Calculated properties

Crystal	Space group	Theory	Result
Br6GaNa2Tl3	#12	r2SCAN+rVV10	avg. Bader charge (Na) 0.88 e; avg. Bader charge (Tl) 0.66 e; avg. Bader charge (Ga) 0.66 e; avg. Bader charge (Br) -0.73 e
BaLiTe2	#129	HSE06	theoretical band gap with SOC 0.00 eV
Li2RhSi2	#166	r2SCAN	Li–Li nearest-neighbor distance 2.48 Å; nearest-neighbour Rh–Si distance 2.49 Å
CoMg14Y	#6	r2SCAN	max. atomic-sphere spin moment ms 1.87 μ_B
NbRhZn	#194	r2SCAN	average Bader volume per Nb atom 14.0 Å³; average Bader volume per Rh atom 18.3 Å³; average Bader volume per Zn atom 12.3 Å³
BiIn3Te	#11	r2SCAN+rVV10	average Bader volume per In atom 27.1 Å³; average Bader volume per Bi atom 38.0 Å³; average Bader volume per Te atom 40.0 Å³
AlLiOS	#26	r2SCAN	mh* along c 0.85 mₑ; mh* (∥ a) 1.3 mₑ; mh* along b 1.8 mₑ
KO2RbTl2	#8	r2SCAN	electron effective mass m* 0.44 mₑ